Simulation summary

monoclinic Ti$_{4}$N$_{3}$ [P2/c] was studied in r2SCAN with the coupling to phonons, where its Sommerfeld coefficient γ in r2SCAN equals 10.11 mJ/(mol K²).
Within r2SCAN, orthorhombic Al$_{2}$YGdO$_{6}$ [Pmn2$_{1}$] (temperature: 300) is found to have a share of the heat-carrying phonons' scattering that is by four-phonon collisions at 300 K by the Boltzmann equation in r2SCAN of 3.4 % and a free path beyond which half of the heat is carried at 300 K by the Boltzmann equation in r2SCAN of 84.9 nm.
A (021) slab of monoclinic Ag$_{7}$CuMg$_{8}$Sb$_{8}$ [C2] was studied in r2SCAN+rVV10 (remark: may be polar), where its surface energy equals 0.79 J/m².
orthorhombic RhYGe [Pnma] was studied in r2SCAN, where its bulk modulus equals 127 GPa.